Calculated properties

r2SCAN+rVV10 predicts that the reaction SiH3* → SiH2* + H* (decomposition of an adsorbed fragment; the group's H moves to a surface Si atom that is bonded to its site, and its Si atom bonds to a surface Si atom that is bonded to its site) at neighbouring atoms of two dimers in one row (Si-SiH3 and Si-H) on otherwise bare Si(001)-(2×1) (2.36 nm² cell) (remark: this method missed its lab check on barriers; a state with two lone dangling bonds may have a lower, spin-polarized form) has an activation energy of 0.63 eV and an Ea,rev of 0.83 eV.